Calculated properties

Within r2SCAN, Al3 Cu4 Zn1 in No. 51 is found to have a lattice parameter a of 8.443 Å, a unit-cell parameter b of 5.555 Å and a c-axis lattice parameter of 4.368 Å.

As4 Ga5 In1 P2 in No. 8 was studied in HSE06, where its calculated largest gap near E<sub>F</sub> equals 1.397 eV and its calculated energy separation between the highest filled and lowest empty states equals 1.397 eV.

Within r2SCAN, Bi3 Ni1 Pt1 in No. 11 is found to have a mean atomic volume of 23.5 Å³/atom.

Cu-site Co (9-fold site) in Cu8 Ni4 Sr1 in No. 139 (12.5% Co) was studied in r²SCAN+rVV10, where its density of states N(E) averaged over approximately E<sub>F</sub> ± 0.4 eV equals 0.626 states/eV per atom, its spin polarisation of the electronic states near the Fermi level equals -37.98 %, its total spin moment per cell equals 3.023 μB and its maximum spin magnetic moment on a single atom equals 1.994 μB.

Pb1 Te2 Zn1 in No. 160 was studied in sX-LDA (remark: doubtful), where its average electron effective mass equals 0.32 m_e.

A (110) film of ZrTiCu (about 9 Å thick, with Au for the outermost Cu) was studied in HSE06, where its density of states N(E) averaged over approximately E<sub>F</sub> ± 0.2 eV equals 0.493 states/eV per atom, its spin polarisation of the electronic states near the Fermi level equals 12.32 % and its maximum spin magnetic moment on a single atom equals 1.186 μB.

The (110) surface of Sc3Ni2Ga in P4/mmm (6.7 Å film) was studied in HSE06, where its density of states N(E) averaged over approximately E<sub>F</sub> ± 0.2 eV equals 0.497 states/eV per atom.

A neutral Ti vacancy (11-fold site) in Al1 As2 Ti6 in No. 157 (27-atom cell) was studied in r2SCAN (remark: doubtful: a label or description may not fit the structure that was computed), where its average outward displacement of the defect's nearest neighbors equals -0.235 Å and its greatest distance moved by any host atom equals 2.582 Å.